1. bare Rh(111), C atom (bonded to 3 H and C; one of 3 alike) of intact adsorbed tBuOH, coverage 1.01 per nm²: r2SCAN on r2SCAN+rVV10 geometries ground-state q_Bader(C) 0.02 e, Bader charge on C in the core-hole state, including the charge of the hole -1.11 e, Bader electrons gained by the adsorbate upon core-hole creation (overestimates the charge transfer) 0.33, initial-state C 1s CLS range over like atoms (max − min) 0.18 eV
2. one additional C atom incorporated in an amorphous Ta4N matrix, one cell, most favorable site, Ta–2.12/2.14/2.31/2.32/2.32/2.52 Å: DFT (r2SCAN) (remark: a learned potential made the glass) Bader charge Q_B of carbon -1.89 e, rough estimate of the partial volume of carbon 4.3 Å3, largest displacement magnitude among host atoms (on Ta) 0.64 Å
3. hexagonal La2O3 with a bare (0001) surface, C atom (bonded to 2 O and C, and to O and La of the surface) of intact adsorbed acetic acid, surface coverage 0.83 nm⁻²: r2SCAN on r2SCAN+rVV10 geometries (remark: at best metastable, as a reacted form is lower) ground-state q_Bader(C) 1.58 e
4. distorted form of the adsorbate-free c-TaN(100) surface, C atom (bonded to H, O and 2 C) of intact adsorbed AlMe2(OiPr), surface coverage 0.65 nm⁻²: r2SCAN on r2SCAN+rVV10 geometries (remark: the thin slab distorts; the surface is metastable, as it has a lower form; the hole is probably overscreened in this small cell) Bader charge on C in the core-hole state, including the charge of the hole -0.57 e, Bader electrons gained by the adsorbate upon core-hole creation (overestimates the charge transfer) 0.36
5. clean Ge(100)-p(2×2) with buckled dimers, C atom (bonded to H, 2 C and Ru; C-C 1.44 to 1.49 Å, C-Ru 2.22 Å; one of 2 alike) of intact adsorbed Ru(EtCp)2, surface coverage 0.78 nm⁻²: r2SCAN on r2SCAN+rVV10 geometries (remark: partly dissociated, with a bond stretched by over 18%) ground-state q_Bader(C) -0.12 e, Bader charge on C in the core-hole state, including the charge of the hole -1.17 e, Bader electrons gained by the adsorbate upon core-hole creation (overestimates the charge transfer) 0.39
6. bixbyite-phase In2O3(111) after hydroxylation, with 3.4 OH/nm² in bridging positions, C atom (in C5H7O2; bonded to 3 H and C; one of 2 alike) of reacted acetylacetone (enol) (split into C5H7O2 (on In) and H (on O)), surface coverage 0.56 nm⁻²: r2SCAN on r2SCAN+rVV10 geometries (remark: other products may be lower) ground-state q_Bader(C) 0.03 e, Bader charge on C in the core-hole state, including the charge of the hole -1.10 e, Bader electrons gained by the adsorbate upon core-hole creation (overestimates the charge transfer) 0.13, initial-state C 1s CLS range over like atoms (max − min) 0.31 eV
7. amorphous SiO2 with 4.1 F per nm², C atom (bonded to 3 H and N; one of 6 alike) of intact adsorbed HfCp(NMe2)3, coverage 0.69 per nm²: r2SCAN on r2SCAN+rVV10 geometries (remark: one small patch, and a learned potential made the glass; the surface is metastable, as it has a lower form) ground-state q_Bader(C) 0.45 e, Bader charge on C in the core-hole state, including the charge of the hole -0.74 e, Bader electrons gained by the adsorbate upon core-hole creation (overestimates the charge transfer) 0.06, initial-state C 1s CLS range over like atoms (max − min) 0.69 eV
8. Si(100)-(2×1), with one OH and one H on each dimer, and every OH on the same side of the row, C atom (in C2H2; bonded to H and C, and to Si of the surface; one of 2 alike) of reacted C2H2 (inserted into a surface Si-Si bond), coverage 0.85 per nm²: r2SCAN on r2SCAN+rVV10 geometries (remark: the surface is metastable, as it has a lower form; other products may be lower) ground-state q_Bader(C) -0.73 e, initial-state C 1s CLS range over like atoms (max − min) 0.10 eV